Computed values

cubic VFeRuAl (space group F-43m) was studied in HSE06, where its theoretical VBM–CBM gap equals 0.76 eV.
orthorhombic SrGa2S4 (strontium thiogallate) (space group Fddd) was studied in HSEsol, where its theoretical VBM–CBM gap equals 3.89 eV. Experiment gives SrGa2S4 (Fddd) a band gap of 4.4 eV (orthorhombic).